* barium plutonium bromide BaPuBr6 [R-3]: DFT-HSE06 theoretical minimum vertical gap between the valence and conduction bands 2.11 eV
* SrAl2(P2O7)2 [P-1]: GW (G₀W₀@r2SCAN) theoretical minimum vertical gap between the valence and conduction bands 9.00 eV, Z_VBM 0.82, Z factor at the conduction band edge 0.88, theoretical band gap in the presence of spin-orbit coupling 8.97 eV, theoretical direct band gap with SOC 9.00 eV
* lithium gold fluoride LiAuF5 [P-1]: DFT-r2SCAN theoretical minimum vertical gap between the valence and conduction bands 1.64 eV, theoretical band gap in the presence of spin-orbit coupling 1.44 eV
* InRhTeO6 [P-31c]: DFT-HSE06 theoretical minimum vertical gap between the valence and conduction bands 2.66 eV, theoretical band gap in the presence of spin-orbit coupling 2.33 eV, theoretical direct band gap with SOC 2.61 eV
* BWO (Bi2WO6) [C2/m]: DFT-HSE06 theoretical minimum vertical gap between the valence and conduction bands 3.39 eV, theoretical band gap in the presence of spin-orbit coupling 3.04 eV, theoretical direct band gap with SOC 3.30 eV
* francium lithium bromide Fr2Li3Br5 [C2/m]: DFT-HSE06 theoretical minimum vertical gap between the valence and conduction bands 5.33 eV, theoretical band gap in the presence of spin-orbit coupling 5.16 eV, theoretical direct band gap with SOC 5.16 eV
* Sr3H5Cl [Cmcm]: DFT-r2SCAN theoretical minimum vertical gap between the valence and conduction bands 2.89 eV
* Fr2TlYF6 [Fm-3m]: DFT-r2SCAN theoretical minimum vertical gap between the valence and conduction bands 5.58 eV, theoretical band gap in the presence of spin-orbit coupling 5.04 eV, theoretical direct band gap with SOC 5.23 eV
* C11H14N4O7 [P-1]: DFT-HSE06 theoretical minimum vertical gap between the valence and conduction bands 2.89 eV, theoretical band gap in the presence of spin-orbit coupling 2.81 eV
* rubidium plutonium fluoride Rb4PuF10 [P4/m]: DFT-HSE06 theoretical minimum vertical gap between the valence and conduction bands 3.78 eV
* BaCaGeO4 [P21/m]: DFT-HSE06 theoretical minimum vertical gap between the valence and conduction bands 5.47 eV, theoretical band gap in the presence of spin-orbit coupling 5.47 eV
* sodium nickel rhodium chloride NaNiRhCl6 [P-31c]: DFT-HSE06 theoretical minimum vertical gap between the valence and conduction bands 3.51 eV
* barium chromium fluoride BaCrF4 [I4/mcm]: DFT-HSE06 theoretical minimum vertical gap between the valence and conduction bands 5.02 eV
* strontium plutonium chloride Sr2PuCl8 [C2/m]: DFT-HSE06 theoretical minimum vertical gap between the valence and conduction bands 2.45 eV
* MgAs2O6 [P-31m]: DFT-HSE06 theoretical minimum vertical gap between the valence and conduction bands 5.41 eV, theoretical band gap in the presence of spin-orbit coupling 5.29 eV
* C13H11NO5 [P-1]: DFT-HSE06 theoretical minimum vertical gap between the valence and conduction bands 3.06 eV, theoretical band gap in the presence of spin-orbit coupling 3.03 eV